Simulation summary

- gaseous ZnEt(OtBu), name: (tert-butoxo)(ethyl)zinc: G0W0@ωB97X-D3(BJ)//ωB97X-D3(BJ) (remark: not checked against measurements) electron binding energy of occupied level 20, numbered downward from the highest with degenerate levels taken together 24.5 eV, electron binding energy of occupied level 21, numbered downward from the highest with degenerate levels taken together 29.4 eV
- gaseous ZnEt2(py), name: diethyl(pyridine)zinc: G0W0@ωB97X-D3(BJ)//ωB97X-D3(BJ) (remark: not checked against measurements) electron binding energy of occupied level 20, numbered downward from the highest with degenerate levels taken together 16.7 eV, electron binding energy of occupied level 21, numbered downward from the highest with degenerate levels taken together 16.8 eV, electron binding energy of occupied level 22, numbered downward from the highest with degenerate levels taken together 18.3 eV, electron binding energy of occupied level 23, numbered downward from the highest with degenerate levels taken together 19.1 eV, electron binding energy of occupied level 24, numbered downward from the highest with degenerate levels taken together 19.2 eV, electron binding energy of occupied level 25, numbered downward from the highest with degenerate levels taken together 21.1 eV